Computed values

| crystal | space group | theory | remark | enthalpy of mixing ΔH_mix from the Immm end members KY₂MnO₅ and KLa₂MnO₅ [meV/atom] |
|---|---|---|---|---|
| KLaYMnO₅ | No. 44 | r2SCAN | doubtful: the cell and its end members may not have kept one structure | 13.07 |